| Compound | Case | Method | Calculated direct band gap [eV] |
|---|---|---|---|
| SnSSe | atomically thin sheet | GGA-PBEsol | 1.374 |